Simulation summary

We ran HSE03 on Al3ScC3 in P63/mmc (under uniaxial strain of +1% in the [0001] direction, other dimensions fixed) (remark: doubtful: the step to a band edge, which was taken from another method's bands, may not hold here) and found that its calculated band gap E_g is 0.62 eV.
We ran GGA-PBE on Ni2PI in Cm (+3.6% biaxial strain in the (001) plane) and found that its a-axis lattice constant is 6.756 Å, its b is 3.848 Å, its c-axis lattice parameter is 5.928 Å, its theoretical density is 6.022 g/cc, its nearest-neighbor distance averaged over all atoms is 2.358 Å and its d_min(I–first shell) is 2.542 Å.
We ran PET-OMat-S (machine-learned potential) on GaSc2P3 in P-6m2 and found that its mean atomic volume is 18.6 Å³ per atom.
When InAlP2 in P3m1 is calculated with PET-MAD-S 1.6 (machine-learned potential), the mean atomic volume is 23.0 Å³ per atom.